{"compound": "Si: silicon with 1 N and 1 H added, and 3 Si removed, in charge state −2, structure b8916f", "method": "PBEsol", "E_rel (start = 0) [eV]": -1.61}
{"compound": "phenakite-type ZnLiAsO4", "method": "r2SCAN+rVV10", "total magnetic moment per atom [μB/atom]": 0.00}
{"compound": "TaMnFeSi", "space_group": "F-43m", "system": "(110) surface, no spin", "method": "DFT-r2SCAN", "workfunction [eV]": 4.54}
{"compound": "orthorhombic dysprosium manganese silicide (DyMnSi)", "space_group": "Pnma, no. 62", "method": "DFT-r2SCAN", "remark": "4f moments left out", "total magnetic moment per atom [μB/atom]": 0.00}